Simulation summary

We ran HSE06 hybrid DFT on a Sn_Zn center in sphalerite ZnTe (charge state 0, optimized geometry with off-center Sn, similar to an interstitial-vacancy complex) and found that its distance from Sn to Te (the 3 nearest Te among the neighbors of Sn and of its starting site) is 2.90 Å, its stretching force constant between Sn and Te (the 3 nearest Te among the neighbors of Sn and of its starting site) is 4.1 eV/Å², its distance from Sn to Zn (the 3 nearest Zn among the neighbors of Sn and of its starting site) is 3.22 Å, its stretching force constant between Sn and Zn (the 3 nearest Zn among the neighbors of Sn and of its starting site) is 1.1 eV/Å², its distance from Sn to Te (the 4th nearest Te among the neighbors of Sn and of its starting site) is 4.18 Å and its stretching force constant between Sn and Te (the 4th nearest Te among the neighbors of Sn and of its starting site) is 0.0 eV/Å².